HSE run on YCdTiO₄F in Pnma finished: total magnetic moment per atom = 0.00 μB/atom
r²SCAN+rVV10 run on HgCdS2 in I-42d finished: total magnetic moment per atom = 0.00 μB/atom
r²SCAN run on BeTiN₂ in Pna2₁, (100) slab finished: surface formation energy = 1.73 J/m²
r²SCAN run on CsNi₂Cu₂As₂ in R-3m finished: crystal density = 6.71 g/cm³, decomposition energy ΔEd (compound minus competing phases) = 107 meV per atom, E_coh = 3.58 eV per atom, N(EF) = 0.45 per eV per atom
r²SCAN+rVV10 run on Sc₂PdSb₂ in R3m finished: formation energy from the elements = -1.09 eV per atom
r²SCAN run on MnCo4Ge6 in I-42m, (111) surface finished: surface formation energy = 1.43 J/m²
r²SCAN run on Ta₄AgSe₂ in I4/mmm finished: crystal density = 12.78 g/cm³, decomposition energy ΔEd (compound minus competing phases) = 152 meV per atom, E_coh = 5.98 eV per atom, N(EF) = 0.43 per eV per atom
r²SCAN run on Bi3TiF13 in P63/mcm finished: atomic volume = 15.4 Å³/atom
r²SCAN+rVV10 run on NaBa₂La₅Zn₁₈Si₆ in P4/mmm finished: crystal density = 5.77 g/cm³, decomposition energy ΔEd (compound minus competing phases) = 87 meV per atom, E_coh = 3.08 eV per atom, N(EF) = 0.34 per eV per atom
r²SCAN+rVV10 run on Sn₃Ge₁₉Si₄ in R3 finished: atomic volume = 23.3 Å³/atom
PET-MAD, on structures that it relaxed and DFT didn't run on PtSi₂ in Fm-3m, (111) slab (remark: on (111), O next to Si, H to Pt) finished: MLIP activation barrier Ea for H₂O dissociation from the gas phase at MLIP-optimized geometries = 0.40 eV, activation energy for H₂O* dissociation (ML potential energies and geometries) = 0.50 eV, MLIP transition-state energy for H₂O dissociation on MLIP-relaxed structures = 0.40 eV
r²SCAN run on L21 Ni₂HfGa, (331) slab, no spin finished: surface formation energy = 2.03 J/m²